Calculations on In3Au6BiSb2 (P1) with mBEEF (remark: doubtful: it includes the strain energy of another functional's geometry) yield an energy of mixing from InAu2Sb and InAu2Bi in the Pm structure of -0.726 meV/atom.

Calculations on In3Au6Bi2Sb (P1) with PBEsol (remark: doubtful: the cell and its end members may not have kept one structure) yield an energy of mixing from InAu2Sb and InAu2Bi in the Pm structure of 3.183 meV/atom.